According to DD-r2SCANH, CdSiN₂ (I4̄2d, no. 122) (+2.4% biaxial strain in the (001) plane) has a calculated minimum vertical band gap of 3.896 eV.

According to r2SCANh, Ge₂Bi₂S₅ (P3̄m1, no. 164) (+1.2% biaxial strain in the (0001) plane) has an E_onset (α = 10 μm⁻¹) of 1.816 eV, a R(589 nm) of 48.31 %, a refractive index at 589 nm of 5.401, a k at 589 nm of 0.905, a refractive index at 193 nm of 0.776 and a k at 193 nm of 2.021.

According to PBEsol, W₃Cu (Immm, no. 71) has a density of states within about 0.2 eV of the Fermi energy of 0.689 states/eV per atom and a mean carrier speed at the Fermi energy of 4.022 10⁵ m/s.

According to SCAN+rVV10, GaSCl (Amm2, no. 38) has an atomic volume of 25.3 Å³ per atom.